First-principles data

formula; space group; functional; result
Ru6Ga5Sb; Immm; r²SCAN; "number of electrons in occupied 4d states per Ru atom 7.5; DOS-weighted average of E − E_F over occupied Ru 4d states -2.11 eV; number of electrons in occupied 4s states per Ga atom 1.0; DOS-weighted average of E − E_F over occupied Ga 4s states -7.48 eV; number of electrons in occupied 4p states per Ga atom 2.0; DOS-weighted average of E − E_F over occupied Ga 4p states -4.04 eV"
Li3VF6; Pna21; r2SCAN+U; "vanadium electric field gradient (V_zz) 8.45 ×10²¹ V/m²; asymmetry parameter of the electric field gradient at V 0.68; size of the V NMR quadrupolar coupling C_Q 10.6 MHz; highest ν_NQR(V) 2.17 MHz"